Calculated properties

When the reaction O(surface) + Cl2(g) → 2 Cl(surface) + 1/2 O2(g) on initially bare bixbyite In₂O₃(111) surface after replacement of 5.1 O/nm² with Cl (2 Cl per O replaced) (periodic surface cell, 1.78 nm² in area) is calculated with RPBE//r²SCAN+rVV10 (remark: not checked against measurements; a rebuilt layer, which a real surface needn't reach), the ΔEr averaged over coverage from 0 to this value is -0.55 eV.
We ran r²SCAN+rVV10//rev-vdW-DF2 on *SiHBr₂ → *SiHBr + *Br on Mo₃Si(110) (Si-terminated) (remark: not checked against measurements) and found that its reaction energy relative to isolated adsorbed species, without coadsorbate interactions is -0.18 eV.
When a 6-atom Pt cluster on bare TaC(100) (lowest form found, unreacted with the surface) is calculated with r²SCAN+rVV10 (remark: this method missed its lab check), the island binding energy per atom with respect to well-separated adatoms (> 0 if bound) is 0.59 eV, the formation energy per metal atom (reference: bulk metal) is 0.45 eV, the average energy per atom needed to remove all atoms of the cluster from the surface to vacuum as free atoms is 5.66 eV, the fragmentation energy, N → 4 + 2 atoms, both fragments adsorbed is 0.82 eV and the fragmentation energy, N → 3 + 3 atoms, both fragments adsorbed is 0.76 eV.
We ran PBEsol on P21/c-phase Hf₀.₇₅Zr₀.₂₅O₂ with an uncompensated oxygen-vacancy concentration of 4.69% of oxygen sites (stress-free, Hf₂₄Zr₈O₆₁ SQS supercell, one configuration) (remark: not checked against measurements) and found that its shortest edge length of the pseudo-cubic unit cell is 5.095 Å, its pseudocubic lattice parameter bpc, with apc ≤ bpc ≤ cpc is 5.190 Å and its longest cell edge in the pseudocubic setting is 5.246 Å.
We ran harmonic transition-state theory on RPBE//rev-vdW-DF2 on the surface step CH₃N(CH₃)CH₂CHN(CH₃)CH₃* + O* → CH₃N(CH₃)CH₂CN(CH₃)CH₃* + OH* on the (111) face of nickel and found that its log10 of the forward rate constant in site⁻¹ s⁻¹ at 200 °C and unit coverages is 0.6, its log10 of the forward rate constant in site⁻¹ s⁻¹ at 300 °C and unit coverages is 2.9, its log10 of the forward rate constant in site⁻¹ s⁻¹ at 400 °C and unit coverages is 4.5 and its log10(k_rev/s⁻¹) at 300 °C, per site at unit coverages is 1.9.
We ran r²SCAN-D4//ωB97X-D3(BJ) on the dipolar dissociation (DD) channel e⁻ + GeHI₃ → I⁻ + [GeHI₂]⁺ + e⁻ (gas phase) (remark: not checked against measurements) and found that its thermodynamic threshold energy at 0 K is 7.10 eV.
We ran rev-vdW-DF2 on the surface dissociation step CH₃CH(CH₃)NH* + * → CH₃CH(CH₃)N* + H* on Ni/Si-terminated NiSi(111) and found that its dTS(N-H), breaking bond is 1.48 Å, its imaginary frequency of the transition state (magnitude, rigid slab) is 1411 cm^-1, its net Bader charge of the adsorbate at the transition state is -1.27 e and its ΔZPE‡ (forward) is -0.18 eV.
We ran r²SCAN+rVV10 on tetragonal (P42/nmc) HfO2 (clamped to the polar phase's (001) plane at -2% biaxial strain, in its own lowest orientation) (remark: this method missed its lab check; functionals disagree widely) and found that its mean static k value at fixed strain is 74.1, its static dielectric constant ε33 along the film normal (fixed strain, 4-fold axis along the normal) is 16.5, its smallest principal value of εr^S (static) is 16.5, its intermediate principal value of the clamped static dielectric tensor is 82.2 and its greatest principal value of the static relative permittivity tensor at zero strain change is 123.6.
When the gas-phase dissociation ZnEt(OtBu) → ZnEt + OtBu is calculated with PBE0-D3(BJ)//ωB97X-D3(BJ) (remark: not checked against measurements), the energy required to break the bond at T = 0 K is 3.59 eV.
When N on C's site in C [Fd-3m] (charge +1, no free-carrier scattering) is calculated with r²SCAN + T-matrix and Boltzmann transport (remark: this method missed its lab check on dopants that give free carriers), the lattice contribution to the thermal conductivity at 300 K with 1 × 10¹⁷ defects per cm³ is 2340 W/m·K, the lattice thermal conductivity at 300 K for a defect concentration of 1 × 10¹⁸ cm⁻³ is 2330 W/m·K, the κL at 300 K with 1 × 10¹⁹ defects/cm³ is 2250 W/m·K, the kph (300 K, defect conc. 1e20 cm⁻³) is 1820 W/m·K and the phononic thermal conductivity at 300 K with 1 × 10²¹ defects per cubic centimetre is 1130 W/m·K.
When an isolated neutral Mn–Hf atom pair (vs. Ecm, classical scattering on the repulsive part of V(r), lowest state found) is calculated with scalar-relativistic CCSD(T) (remark: not checked against measurements; less sure, as one determinant describes the pair poorly), the σMT(E = 100 eV) is 3.79 Å² and the σMT(E = 300 eV) is 2.52 Å².
We ran HSE06 on Mn on Hf's site in HfSiO4 [I41/amd] (in its lowest form at each charge) (remark: the supercell may bias an open shell's anisotropy; not checked against measurements) and found that its hydrostatic strain-induced shift in formation energy for charge state q = -1 at ΔV/V = -1.5%, with EF at the valence band maximum is -87 meV, its hydrostatic strain-induced shift in formation energy for charge state q = -1 at ΔV/V = +1.5%, with EF at the valence band maximum is 68 meV, its E_form(ε_biax = -2%) − E_form(ε_biax = 0), (001) plane, q = -1, EF = EV is -410 meV, its E_form(ε_biax = +2%) − E_form(ε_biax = 0), (001) plane, q = -1, EF = EV is 274 meV, its formation energy at -1% strain under [100] uniaxial stress relative to the unstrained crystal, charge state -1, energetically most favourable orientation, Fermi level at the valence band maximum is -110 meV and its formation energy at +1% strain under [100] uniaxial stress relative to the unstrained crystal, charge state -1, energetically most favourable orientation, Fermi level at the valence band maximum is 48 meV.
We ran ωB97M-V/SMD//B3LYP-D4 with 12 explicit outer waters on [MoO₂Cl(OH)₂]²⁻ in aqueous solution (trigonal bipyramidal, doublet) and found that its net IAO charge on the outer-sphere waters is -0.50 e.
When a C atom (in C2H6N; bonded to 3 H and N; C-N 1.47 Å; one of 2 alike) of reacted Sn(NMe2)4 (split into C4H12N2Sn (with no bond to the surface), C2H6N (on Si) and C3H9N (with CH3 from the slab, with no bond to the surface)) on α-cristobalite SiO₂ (101) with a trimethylsiloxy grafting density of 2.4 nm⁻² and a surface OH density of 2.4 nm⁻² (coverage 0.61 × 10¹⁴ cm⁻²) is calculated with r²SCAN on r²SCAN+rVV10 geometries (remark: one of several forms of this termination; other products may be lower), the atoms-in-molecules (AIM) charge on C in the ground state is 0.31 e, the Bader charge on core-ionised C, counting the hole's positive charge is -0.78 e, the adsorbate's uptake of Bader electrons in response to core ionisation (overstates the charge transfer) is 0.15 and the max–min spread in initial-state C 1s chemical shifts among like atoms is 0.24 eV.
When a single Re adatom on monolayer WSe2 (unreacted with the surface) is calculated with rev-vdW-DF2 (remark: the same calculation in r2SCAN+rVV10 missed its lab check; rests on an intact structure that is metastable against reacting with the surface), the E_bind vs. free atom (> 0 if bound) is 0.94 eV.
We ran harmonic transition-state theory on optB88-vdW//rev-vdW-DF2 on the elementary step CH₃CCH₂* → CH₂CCH₂* + H* on the Ni-terminated (100) surface of δ-Ni₂Si (axes b < a < c) (remark: the same calculation in rev-vdW-DF2 missed its lab check on barriers) and found that its base-10 logarithm of the forward reaction rate constant in s⁻¹ at 200 °C is 4.0, its base-10 logarithm of the forward reaction rate constant in s⁻¹ at 300 °C is 5.6, its base-10 logarithm of the forward reaction rate constant in s⁻¹ at 400 °C is 6.7 and its log10(k_rev/s⁻¹) at 300 °C, per site at unit coverages is 8.5.
When an O atom (bonded to 3 Ga; 3.38 Å from the defect) at interstitial H (charge +1; as a hydroxyl; nearest metals Ga at 2.3 Å, In at 2.5 Å, Ga at 2.7 Å, Ga at 2.8 Å and In at 3.1 Å) in amorphous In-Ga oxide (In:Ga = 1:2) is calculated with r2SCAN (remark: such values missed their lab check; a learned potential made the glass; the sign means little, as η is near 1), the ¹⁷O quadrupolar coupling constant C_Q is 4.61 MHz and the η (EFG) is 0.96.
When an O atom (neighbours Ga at 1.86 Å (which has 4 O), Zn at 1.92 Å (4 O), Zn at 2.05 Å (5 O); 2.64 Å from the defect) at an O vacancy holding one H (charge -1; as H on metal; the missing O was bonded to 1 In, 1 Ga and 1 Zn; nearest metals Zn at 1.8 Å, In at 1.8 Å, In at 2.8 Å, In at 2.9 Å and Ga at 3.1 Å) in amorphous indium gallium zinc oxide with an atomic ratio of In:Ga:Zn = 4:2:3 is calculated with HSE06 ΔSCF on r²SCAN geometries (remark: not checked against measurements; a learned potential made the glass; metals trap two of the electrons, and in HSE06 such forms are almost never as stable as charge +1; without the cell's charged background, about 0.2 eV higher per unit of positive charge), the O 1s core-level binding energy shift relative to the O average in the defect-free film is -0.40 eV.
We ran r²SCAN+rVV10 on the reaction [C4H3S]* + Ru(tmm)(CO)3 → [C4H3S]Ru(tmm)(CO)2* + CO (Ru(tmm)(CO)3 = tricarbonyl(trimethylenemethane)ruthenium) at a full inhibitor layer of thiophene (bound by thiophene → C4H3S* + ½ H2; 3.9 per nm²) on bare TiN(100) (1.78 nm² cell) and found that its Ru–S distance between the reacting atoms in the transition state is 3.17 Å and its Ru–C distance between the reacting atoms in the transition state is 2.91 Å.
When P21/c ZrO₂ with 6.25% of the cations replaced by Al, charge-balanced by O vacancies at 1.56% site concentration (epitaxial constraint: polar phase (111), biaxial strain +3%, orientation of lowest energy for this phase, 1 SQS, Zr₃₀Al₂O₆₃) is calculated with PBEsol (remark: not checked against measurements), the mean static k value at fixed strain is 31.8, the zero-frequency out-of-plane permittivity, strain-clamped, with long axis roughly 55° and twofold axis roughly 55° from the film normal and the normal in the obtuse monoclinic angle is 21.1, the direction-averaged optical permittivity is 5.32, the smallest principal value of εr^S (static) is 19.3, the intermediate principal value of the clamped static dielectric tensor is 23.3 and the greatest principal value of the static relative permittivity tensor at zero strain change is 52.7.
We ran CCSD(T)//ωB97X-D3(BJ) on the gas-phase dissociation ReO2Me → Re(O)Me + O (remark: not checked against measurements; some of this molecule's thresholds have a large triples correction) and found that its energy required to break the bond at T = 0 K is 6.90 eV.
We ran HSE06 on the Si_Ga-V_Ga complex in wurtzite gallium nitride (charge 0, spin 1, about C1 symmetry, nucleus: Ga with 4 N at 1.93 to 1.95 Å, 3.89 Å from the atom with the most spin, mean of 2 alike) (remark: the ground state is unsure) and found that its CQ(⁶⁹Ga) is 11.9 MHz, its quadrupole asymmetry parameter is 0.12, its spin density integrated over the atom's Voronoi cell is -0.005 electrons, its integrated s spin density inside the atomic PAW sphere is -0.006 electrons, its p-projected spin magnetization within the atom's PAW sphere is -0.011 electrons and its d-orbital spin population in the atom's PAW sphere is 0.009 electrons.
When Si–C bond cleavage by aqueous OH⁻ in the low-k organosilicate cluster model Si(CH₃)₂(OH)-CH₃ (3 more waters included explicitly, 1 mol dm⁻³ etchant, proceeds directly with no adduct) is calculated with r²SCAN-D4/SMD//B3LYP-D4 (remark: this method missed its lab check; B3LYP-D4 and ωB97M-V disagree, so the saddle may be misplaced), the free energy of activation ΔG_act (25 °C, max. rise from reactants or any prior minimum) is 147.8 kJ mol⁻¹ and the common logarithm of the transition-state theory (TST) rate per bond per second in 1 molar etchant at 25 °C is -13.1.
When an isolated neutral Ga–Cd atom pair (lowest electronic state found, relative to the separated-atom limit) is calculated with scalar-relativistic Hartree-Fock (remark: not checked against measurements), the V(r = 1.3 Å) is 44.53 eV, the V(r = 1.4 Å) is 29.24 eV, the V(r = 1.5 Å) is 19.55 eV, the V(r = 1.6 Å) is 13.31 eV, the V(r = 1.8 Å) is 6.540 eV and the V(r = 2 Å) is 3.237 eV.